{"formula": "tetragonal LaIr4B4", "sg": "P4_2/n", "case": "NSP calculation", "xc": "DFT-PBE", "bulk modulus [GPa]": 230}